Simulation summary

We ran PET-OMAD-S (machine-learned potential) on a (110) slab of Si$_3$Ge$_2$C$_3$ (Fmm2) (9.5 Å thick film) and found that its surface energy is 1.69 J/m².
We ran GGA-PBE on a (100) slab of CoPtSi$_2$ (Pmn2$_1$) (10.3 Å thick film) (remark: doubtful: it includes the strain energy of another functional's geometry) and found that its surface energy is 1.93 J/m².
We ran WC on a (100) slab of ordered Ge$_{0.5}$Si$_{0.5}$O$_2$ (Cmmm) (12.3 Å thick film) (remark: doubtful: it includes the strain energy of another functional's geometry) and found that its surface energy is 1.41 J/m².
When the (010) surface of CoNiSi2 (Pmc21) (11.7 Å film) is calculated with PET-OMat-S (machine-learned potential), the surface energy is 2.90 J/m².
We ran GGA-PBE on the (010) surface of In4NPAs2 (Cm) (6.2 Å film) and found that its surface energy is 0.51 J/m².
When a (10$\bar{1}$0) slab of Hf$_2$ZrC$_3$ (P$\bar{3}$m1) (8.5 Å thick film) is calculated with GGA-PBEsol, the surface energy is 4.20 J/m².
We ran PET-MAD-S 1.6 (machine-learned potential) on the (001) surface of ZrVP (Pnma) (7.8 Å film) and found that its surface energy is 2.44 J/m².
We ran PET-OMat-S (machine-learned potential) on a (010) slab of PtPdSi$_2$ (P2$_1$/m) (7.1 Å thick film) and found that its surface energy is 1.31 J/m².
When a (001) slab of Pb$_3$SeTe$_2$ (Immm) (13.4 Å thick film) is calculated with GGA-PBEsol, the surface energy is 0.37 J/m².
When a (110) slab of CoNiCu (I4mm) (8.7 Å thick film) is calculated with GGA-PBE (remark: doubtful: it includes the strain energy of another functional's geometry), the surface energy is 2.33 J/m².
We ran PET-OMat-S (machine-learned potential) on a (010) slab of ordered Cd$_{0.6}$Zn$_{0.4}$S (Cm) (4.0 Å thick film) and found that its surface energy is 0.28 J/m².
When a (001) slab of magnesium monoxide (MgO) (10.4 Å thick film) is calculated with GGA-PBE (remark: doubtful: it includes the strain energy of another functional's geometry), the surface energy is 0.75 J/m². When it is measured, the surface energy is 1.2 J/m² ((001) face, extrapolated to 0 K).